Q: What does WC give for CsKS in F-43m?
A: The average electron effective mass is 0.36 m_0.

Q: What does BEEF-vdW give for TaNb2Ti2N5 in No. 156 (cell parameters taken from TaNb2V2N5)?
A: The theoretical band gap is 0.00 eV.